| Crystal | Space group | System | Method | Remark | Result |
|---|---|---|---|---|---|
| amorphous In-Ga oxide (In:Ga = 1:5) | - | O atom (neighbours Ga at 1.88 Å (which has 4 O), Ga at 1.95 Å (4 O), In at 2.29 Å (7 O), In at 2.58 Å (5 O); 3.02 Å from the defect) at an O vacancy holding one H (charge 0; as H on metal; the missing O was bonded to 1 In and 2 Ga; nearest metals Ga at 1.9 Å, In at 2.1 Å, Ga at 2.1 Å, Ga at 3.1 Å and Ga at 3.6 Å) | r²SCAN | not checked against measurements; a learned potential made the glass; this form is never the stable one in HSE06 | isotropic ¹⁷O hyperfine constant a_iso -111 MHz; ¹⁷O hyperfine principal value (smallest in magnitude) -94.0 MHz; ¹⁷O hyperfine tensor eigenvalue of second-largest magnitude -94.0 MHz; largest-magnitude principal value of the ¹⁷O hyperfine tensor -145 MHz |
| zinc blende GeSi | - | Sn_Ge, ordered cell, neutral defect | r²SCAN | - | Sn off-centering distance d_off 0.00 Å |
| a shorted capacitor of wurtzite Al0.67Sc0.33N (0001) between Pt(111) electrodes | - | 8 cation planes thick, ordered alloy with zigzag chains of the rarer cation, fcc Pt strained to fit the film, abrupt single-domain model, with Si in place of all the outermost cations at its top interface, polarized toward the top interface | r2SCAN+rVV10 | not checked against measurements | mean out-of-plane polar shift between the cation and anion sublattices in the bulk 0.50 Å |
| cubic diamond (C) | - | Pd_C | HSE06 | a charge may not be stable | lowest stable charge state -2 e |
| polar orthorhombic (Pca21) ZrO2 with La on 6.25% of the cation sites and Ta on 6.25% of the cation sites | - | stress-free, one quasi-random Zr28La2Ta2O64 cell, single domain, axis 1 the long one and 3 along the polarization as counted from fluorite | r2SCAN+rVV10 | not checked against measurements | stiffness coefficient C11 342 GPa; stiffness coefficient C22 374 GPa; stiffness coefficient C33 351 GPa; stiffness coefficient C23 126 GPa; stiffness coefficient C13 104 GPa; stiffness coefficient C12 138 GPa |
| Si(001)-(2×1) with all other surface sites capped by H | - | reaction SiH2Cl2(g) → SiH2Cl* + Cl* (dissociative adsorption; SiH2Cl goes to the As atom and Cl to the Si atom) at the two atoms of one dimer (bare Si and bare As), cell cross-section 2.36 nm² parallel to the surface | transition-state theory on HSE06-D3(BJ)//r2SCAN+rVV10 with a ωB97M-V cluster correction | r2SCAN+rVV10 missed its lab check on barriers; a barrierless path may exist; a lower path may exist | common logarithm of the rate constant in s⁻¹ for the adsorbed reactant to cross the barrier at 800 °C 8.5; common logarithm of the rate constant in s⁻¹ for the adsorbed reactant to cross the barrier at 1000 °C 9.0 |
| aqueous half-reaction [Ir(OH)4(H2O)2] + e⁻ ⇌ [Ir(OH)4(H2O)2]⁻ | - | - | ωB97M-V/C-PCM//B3LYP-D4 with no outer waters and a literature proton hydration energy | the same calculation in ωB97M-V/SMD missed its lab check | standard reduction potential vs. SHE 0.02 V |
| In4Pd2Y5 | No. 55 | r2SCAN-relaxed structure, c < a < b | GGA-PBEsol | - | a-axis ρ₀λ figure of merit in the constant-mean-free-path approximation 28.9 ×10⁻¹⁶ Ω m²; ρ₀λ product along b (constant mean free path approximation) 40.1 ×10⁻¹⁶ Ω m²; ρλ along the c axis at constant λ 15.1 ×10⁻¹⁶ Ω m²; constant-mean-free-path ρλ (harmonic mean over the three principal axes) 23.9 ×10⁻¹⁶ Ω m² |
| gaseous AlMe2(OiPr) | - | name: isopropoxodimethylaluminium (DMAI) | ωB97M-V without VV10//ωB97X-D3(BJ) | - | electric dipole moment 0.92 D |
| gaseous Si(SiH3)F2⁺ | - | singlet, cation of: difluoro(silyl)silicon | ωB97X-D3(BJ) | - | Hirshfeld charge of the silicon centre 0.78 e; net Hirshfeld charge of the SiH3 fragment 0.42 e; Hirshfeld charge on each F atom -0.10 e |
| GaN | - | As_i | G0W0@r2SCAN + r2SCAN relaxation energies | a lower state may be missing; an unsure finite-size correction; the host's gap may be too narrow; not converged with the cell's size; not checked against measurements | E(3+/+) - E_VBM 1.37 eV |
| an isolated pair of neutral P and I atoms | - | lowest electronic state found, relative to the separate atoms | scalar-relativistic r2SCAN | not checked against measurements | interaction energy ΔE_int at 2 Å -1.006 eV; interaction energy ΔE_int at 2.2 Å -2.373 eV |
| sapphire (Al2O3) | - | V_O, charge +1, spin 1/2, about C2 symmetry, nucleus: O with 4 Al at 1.84 to 1.98 Å, 1.84 Å from the atom with the most spin, mean of 2 alike | DD-PBE0 on HSE06 geometries | - | ¹⁷O Fermi contact term -11.3 MHz; anisotropic part b of the ¹⁷O hyperfine interaction (A∥ = a_iso + 2b) -2.64 MHz; ¹⁷O nuclear quadrupole coupling e²Qq/h 2.26 MHz; local spin population from Voronoi analysis 0.018 electrons |
| 2H-MoSe2 | No. 194 | Sb_Mo | r2SCAN+rVV10 | - | Sb–Se nearest-neighbour bond length for charge -2 2.67 Å; Δr(Sb) from the lattice site, q = -2 0.07 Å |
| Mg-doped rutile TiO2 with 1 Mg replacing Ti and 1 O vacancy per 8 formula units | - | IrO2-clamped (101) epitaxial film, most stable arrangement identified, space group P1, ideal rutile axis convention, fixed-strain monodomain values at 0 K | GGA-PBEsol | the same calculation in r2SCAN+rVV10 missed its lab check; for one orientation of the dopants; the cell is polar, so this may be a frozen ferroelectric's response; r2SCAN+rVV10 missed a lab check of how strain shifts anatase's soft mode; undoped rutile TiO2 comes out much too soft | out-of-plane ΔP at 1 MV/cm (softer polarity) 8.45 μC/cm²; out-of-plane energy storage density at 1 MV/cm (softer polarity) 4.21 J/cm³ |
| monoclinic HfO2(010) slab contacted on both sides by TiN(001), with a surplus of 7.5 O atoms nm⁻² | - | N atom (bonded to 5 Ti at 2.08 to 2.13 Å; 2.4 Å into the electrode from the electrode's outer plane) in a stack | PBEsol ΔSCF on r2SCAN geometries | atoms' shifts narrowly missed their lab check; one small model of the interface | BE(N 1s) from the Fermi level after calibration against a single measured line 396.84 eV; ΔBE (N 1s, vs. electrode-interior mean) -0.45 eV; initial-state component of the nitrogen 1s chemical shift from the mean peak position inside the electrode -0.40 eV; total minus initial-state N 1s core-level shift, both referenced to the mean line inside the electrode -0.05 eV |